Computed values

At the r2SCAN level, an O atom (bonded to 1 Ga and 2 Zn; 3.03 Å from the defect) at interstitial H (charge -1; as H on metal; nearest metals Zn at 1.7 Å, Ga at 1.7 Å, Zn at 2.7 Å, Zn at 3.0 Å and Zn at 3.1 Å) in amorphous gallium zinc oxide with an atomic Ga:Zn ratio of 1:2 (remark: such values missed their lab check; a learned potential made the glass; usually not the lowest form at this charge) shows a quadrupole coupling C_Q of ¹⁷O of 5.03 MHz and a field-gradient asymmetry η of 0.56. At the LAK on r2SCAN geometries level, an O atom (bonded to 1 Ga and 2 Zn at 1.83 to 1.92 Å) in a-InGaZnO (In:Ga:Zn = 1:3:2) (pristine structure from quench run 6) (remark: such values missed their lab check; a learned potential made the glass) shows a quadrupole coupling C_Q of ¹⁷O of 3.99 MHz. At the r2SCAN level, diffusion of the Ni self-interstitial along the coincidence interface of NiAl(110) with O-terminated α-quartz SiO2(0001) (15:8 coincidence cell, rotation angle 30°, SiO2 strained by 2.9% and 0.8%) (remark: this method missed its lab check; an idealized interface; metastable, as the host can rebuild around the defect) shows a migration barrier (along [001]) of 1.78 eV, a migration barrier (along [1-10]) of 1.89 eV, a migration barrier in the easiest direction minus the bulk's of 1.56 eV and a migration barrier in the easiest direction minus the bulk's, plus the segregation energy of -2.26 eV. At the PBEsol ΔSCF on r2SCAN+rVV10 geometries level, a C atom (in C12H33N4Zr; bonded to 2 H, N and C; one of 4 alike) of reacted Zr(NEtMe)4 (turned into C12H33N4Zr (with H from the slab, on O)) on amorphous Al2O3 with a surface OH density of 7.2 nm⁻² (adsorbate coverage of 0.45 per nm²) (remark: not checked against measurements; one small patch, and a learned potential made the glass; the surface is metastable, as it has a lower form; other products may be lower) shows a core-level C 1s binding-energy shift (relative to C bonded to 2 H, N and C in gaseous Zr(NEtMe)4) of -0.01 eV. At the HSE06 level, the Mg(Hf)–Si(Hf) pair in ferroelectric orthorhombic hafnia (charge -3, spin 1/2, about C1 symmetry, nucleus: Mg with 6 O at 2.11 to 2.27 Å, part of the defect, 3.19 Å from the atom with the most spin) (remark: the electron may be partly the host's own; the isotropic part lacks core polarization) shows a principal ²⁵Mg hyperfine value (smallest in size) of -1.28 MHz, a principal ²⁵Mg hyperfine value (middle in size) of -1.34 MHz and a principal ²⁵Mg hyperfine value (largest in size) of -1.79 MHz. At the r2SCAN+rVV10 level, an unsupported (101) nanosheet comprising 6 cationic layers of t-Hf0.5Zr0.5O2 (P42/nmc) (indexed on a 3.6 × 3.6 × 5.2 Å cell, Hf and Zr in alternate planes, bare, doped with 1 Ce for Hf per 45 Å² cell, dopants in the middle layers) (remark: not checked against measurements) shows a solution energy (taking up fluorite CeO2 and giving off monoclinic HfO2) of 0.289 eV per Ce and a magnitude of the change on doping in the vacuum-level step of 0.00 eV. According to r2SCAN+rVV10, the reaction AlCl3(g) → AlCl2* + Cl* (dissociative adsorption; AlCl2 goes to the N atom and Cl to the Al atom) at two bonded surface atoms (bare Al and bare N) on AlN(11-20) (clean surface) (slab area 1.07 nm² per cell) has a zero-point correction to the activation barrier (from the adsorbed state) of -0.03 eV, a zero-point correction to the transition-state energy (relative to the separated reactants) of 0.01 eV, a zero-point correction to the adsorption energy before reaction of 0.05 eV and a zero-point correction to the reaction energy (from the separated reactants to the product) of 0.01 eV. According to rev-vdW-DF2, the elementary step SiH2I2* → SiH2I* + I* over Co/Si-terminated CoSi(100) with 20.5 Co adatoms per nm² (cell cross-section 1.17 nm^2) (remark: this method missed its lab check on clean surfaces' barriers; it binds differently on the clean surface; further bonds break past the saddle) has an energy of the transition state less that on the clean surface, both relative to the gas of 1.00 eV.